We ran PET-OMat-S (machine-learned potential) on ordered Si0.5Ge0.25Sn0.25 in P-4m2, No. 115 (+1.2% biaxial strain in the (001) plane) and found that its lowest Γ-point phonon frequency excluding acoustic modes (imaginary reported as negative) is 80.21 1/cm.